DFT results

cleavage of the Si–N bond of the silicon nitride cluster model Si(NH2)3-N(SiH3)2 by HF in aqueous solution, 3 additional explicit water molecules, 1 M etchant, associative mechanism / B3LYP-D4/C-PCM (remark: this method missed its lab check; probably overstates the barrier, as another protonated group would leave first; ωB97M-V's Si-N barriers are far below those from measured etch rates) / Gibbs free energy increase at 25 °C between the two points that define the ωB97M-V barrier: 91.6 kJ mol⁻¹
amorphous HfO2 with 6.7 OH per nm², reaction O-[C4H12NSi]* + HfCp(NMe2)3 → O-Hf(C5H5)(NMe2)2* + [C4H12NSi]NMe2 (HfCp(NMe2)3 = (cyclopentadienyl)tris(dimethylamido)hafnium) at a full inhibitor layer of bis(dimethylamino)dimethylsilane (bound by SiMe2(NMe2)2 + H* → SiC4H12N* + C2H7N; 1.7 per nm²), 1.19 nm² cell, gas at 10 Pa / transition-state theory on optB88-vdW//r2SCAN+rVV10 (remark: not checked against measurements; a higher saddle may lie on the way; an unconfirmed saddle; one patch of a glass that a learned potential made; other bonds change too; with estimated vibrations) / log10(r_net / s⁻¹) per site at 150 °C, competing reactions neglected: -20.5 / log10(r_net / s⁻¹) per site at 250 °C, competing reactions neglected: -17.9 / log10(r_net / s⁻¹) per site at 350 °C, competing reactions neglected: -16.2
N dopant at the O site of amorphous Ga-Zn-O with cation ratio Ga:Zn = 1:5, original O-site coordination: 1 Ga + 3 Zn at 1.82, 1.94, 2.07 and 2.11 Å, respectively / HSE06 (remark: a learned potential made the glass; not checked against measurements, and a related check on crystals missed; the RPA puts such levels lower in energy; one site in one model; includes a lasting rearrangement of the glass) / transition level (+1/-1) below E_c: 0.91 eV
α-cristobalite SiO2(101) with 4.9 Q³ silanols/nm², C atom (in C6H16MoN3; bonded to N and 3 C) of the adsorbed product of the step O-Mo(NtBu)2(NMe2)* → O-Mo(NtBu)(NMe2)(NH)* + Me2C=CH2 (earlier: Mo(NtBu)2(NMe2)2 binds at O-H and loses NMe2 as HNMe2), adsorbate coverage of 0.61 per nm² / r2SCAN ΔSCF on r2SCAN+rVV10 geometries (remark: its lab check passed, but had no case like this; the product may have lower forms) / C 1s binding energy (referenced to the vacuum level of the adsorbate-free surface, calibrated to one measured line): 291.62 eV
phenol adsorbed on fluorinated α-Al2O3(0001), with 15.3 bridging F per nm², undissociated, 0.73 molecules/nm² / RPBE-D3//r2SCAN+rVV10 (remark: not checked against measurements) / binding energy to the surface (negative if bound): -0.41 eV
Al substituting for Ni at the Σ5 (210)[001] symmetric tilt grain boundary in fluorite NiSi2, one solute atom per 1.30 nm² / RPBE (remark: not checked against measurements) / energy change on moving the solute from a substitutional site in bulk NiSi2 to the most stable segregation site: -1.59 eV
reaction tmm* → CH2C(CH)CH2* + H* on Mo(111), tmm: trimethylenemethane / r2SCAN+rVV10//rev-vdW-DF2 (remark: not checked against measurements) / energy change of the surface reaction, each species adsorbed on its own: -0.05 eV
Si(100)-(2×1), with one H on each dimer atom, reaction Si-H* + ZrCl4 → Si-Cl* + ZrHCl3 (ligand's swap with surface hydrogen), 1.18 nm² cell / transition-state theory on RPBE//r2SCAN+rVV10 (remark: not checked against measurements; the products lie above the transition state) / log10 of the barrier-crossing rate in s⁻¹ per vacant site from the gas phase at 100 °C and 1 Torr: -21.0 / log10 of the barrier-crossing rate in s⁻¹ per vacant site from the gas phase at 200 °C and 1 Torr: -16.4 / log10 of the barrier-crossing rate in s⁻¹ per vacant site from the gas phase at 300 °C and 1 Torr: -13.4 / log10 of the barrier-crossing rate in s⁻¹ per vacant site from the gas phase at 400 °C and 1 Torr: -11.2
amorphous InGaZnO4 of low density (4.75 g/cm³), O atom (bonded to 1 In and 3 Zn at 1.83 to 2.43 Å), defect-free, quenched sample 6 / r2SCAN with semicore states (remark: such values missed their lab check; a learned potential made the glass) / ¹⁷O QCC (C_Q): -3.54 MHz
gas-phase DEA channel Hf(SiH3)Cl3 + e⁻ → HfCl3⁻ + SiH3 / CCSD(T)//ωB97X-D3(BJ) (remark: not checked against measurements) / thermodynamic threshold energy at 0 K: 1.20 eV
O vacancy with two H inside, in amorphous InGaZnO (cation ratio In:Ga:Zn = 1:1:2) / DD-PBE0 (remark: a learned potential made the glass; not checked against measurements; in r2SCAN it would probably ionise first at some sites) / site-to-site standard deviation of the lowest H hopping barrier, metal-to-metal hops, q = 0: 0.39 eV / SD across sites of the minimum activation barrier for one-step recombination of two metal-bound H into H2 (charge state 0): 0.38 eV / site-to-site spread (one standard deviation) of the lowest elementary-hop barrier from two metal-coordinated H to one metal-coordinated H plus a hydroxyl in the 0 charge state: 0.47 eV
Zn substituting for one W atom at a depth of 4.4 Å in W(110) / rev-vdW-DF2 (remark: this method missed its lab check on pure metals) / ΔE_sub (Zn from Zn(s), W to W(s)): 1.13 eV
wurtzite Al0.67Sc0.33N with Zn on 4.17% of the cation sites and Hf on 4.17% of the cation sites, stress-free, one quasi-random Al28Sc16Hf2Zn2N48 cell / r2SCAN+rVV10 / Zn effective coordination number: 4.0 / mean Zn bond length: 2.040 Å / N effective coordination number: 3.8 / mean N bond length: 1.959 Å
β-Si3N4(0001) with 6.0 NH2 and 6.0 NH per nm², etch step (*N)2(*NH)Si(OCH3) + HF(g) + H2O(g) → (*N)2(*NH)SiF + CH3OH(g) + H2O(g) (HF replacing OCH3, with H2O as the proton's relay), 1.50 nm² cell / transition-state theory on r2SCAN+rVV10 (remark: this method missed its lab check on barriers; a lower path may exist) / log10 k (k in s⁻¹, reaction from the adsorbed state, 25 °C): -16.8 / log10 k (k in s⁻¹, reaction from the adsorbed state, 250 °C): -4.5 / log10 k (k in s⁻¹, reaction from the adsorbed state, 600 °C): 1.9
Zn–W pair (neutral atoms, isolated), zero of energy at infinitely separated atoms, lowest electronic state obtained / scalar-relativistic Hartree-Fock (remark: not checked against measurements; lacks spin-orbit coupling, which matters here) / E_int at R = 1.6 Å: 14.92 eV / E_int at R = 1.8 Å: 7.174 eV / E_int at R = 2 Å: 3.374 eV / E_int at R = 2.2 Å: 1.503 eV / E_int at R = 2.4 Å: 0.608 eV
ZrO2 (polar orthorhombic Pca2₁) doped with Sr on 3.12% of the cation sublattice and charge-balanced by vacancies on 1.56% of O sites, (111) film with ε_xx = ε_yy = -2% in the film plane, one Zr31SrO63 SQS supercell, homogeneous reversal via space group Pbcm, O atoms traversing the cation planes / r2SCAN+rVV10 / cell volume per cation at the saddle point: 32.89 Å3 / calculated energy band gap (at the transition state): 3.81 eV
hydroxylated bixbyite In2O3(111) with 3.4 bridging OH/nm², reaction O-ZnEt* + H2O → O-Zn(OH)* + C2H6 (co-reactant's ligand exchange; following O-H* + ZnEt2 → O-ZnEt* + C2H6; the grafted Zn is bonded to one O and one OH of the surface), 1.78 nm² slab cell / RPBE//r2SCAN+rVV10 (remark: not checked against measurements) / E_ads before reaction (negative = bound): -0.47 eV / energy change on going from the separated reactants to the separated products: 0.01 eV / ΔE_rxn from the separated reactants to the separated products, at the most favourable site found: -0.65 eV / E_rxn with the gaseous product still adsorbed, relative to the separated reactants: 0.08 eV / desorption energy of the gas-phase product: -0.07 eV
periclase (MgO), point defect P(O), charge +2, spin 1/2, about C2 symmetry, nucleus: O with 1 P at 1.74 Å and 4 Mg at 2.07 to 2.26 Å, 1.74 Å from the atom with the most spin / r2SCAN on HSE06 geometries (remark: this charge is never the stable one; in a test radical the isotropic part was over 25% off the all-electron value) / ¹⁷O isotropic hyperfine coupling constant: -5.92 MHz / ¹⁷O axial hyperfine parameter b with A∥ = a + 2b: -6.92 MHz
baddeleyite (ZrO2), point defect Sn(i), in the lowest-energy configuration along its migration path / PBEsol (remark: not checked against measurements) / lowest principal elastic dipole moment at charge +4 and E_F = E_v (positive sign: defect expands the lattice): 3.0 eV / P_2 (principal elastic dipole components ordered P_1 ≤ P_2 ≤ P_3, positive = expansive), q = +4, E_F = E_VBM: 18.5 eV / largest principal value of the elastic dipole tensor in charge state +4 with the Fermi level at the VBM (positive for lattice expansion): 32.7 eV
perovskite cell of 8 SrTiO3 units with 4 of its strontium atoms replaced by calcium, one quasi-random cell, (001) film clamped to the lattice of SrVO3, space group Pm / r2SCAN+rVV10 (remark: not checked against measurements; for one orientation of the dopants) / normalized projection of the VBM onto O atoms: 0.97 / titanium character of the conduction-band-edge states: 0.94
decomposition CH3NCH2* → CH3NCH* + H* over Ni-terminated δ-Ni2Si(100), indexed with b < a < c / RPBE//rev-vdW-DF2 (remark: not checked against measurements) / energy change of the surface reaction, each species adsorbed on its own: 0.12 eV
wurtzite AlN [P63mc], C on Al's site, charge +2, spin 1/2, about Cs symmetry, nucleus: Al with 4 N at 1.85 to 2.04 Å, 5.15 Å from the atom with the most spin, mean of 2 alike / HSE06 (remark: the isotropic part lacks core polarization) / isotropic hyperfine parameter a for ²⁷Al: -1.67 MHz / ²⁷Al anisotropic hyperfine constant b (A∥ = a + 2b): 0.27 MHz
RuSi [Pm-3m], point defect Al(Si) / r2SCAN / relaxation volume in a 216-site supercell: 0.5 Å3 / d_min(defect–Ru): 2.56 Å / Bader charge of the Al defect atom: 2.24 e
splitting of surface-bound Mo(NH2)Br into surface-bound Mo(NH2) and one bromine adatom on the (001) face of beta-Mo2N terminated by molybdenum and nitrogen / harmonic transition-state theory on rev-vdW-DF2 (remark: this method missed its lab check on barriers; the program warned about an electronic state) / log10 k_f(200 °C) in s⁻¹: 6.9 / log10 k_f(300 °C) in s⁻¹: 7.9 / log10 k_f(400 °C) in s⁻¹: 8.7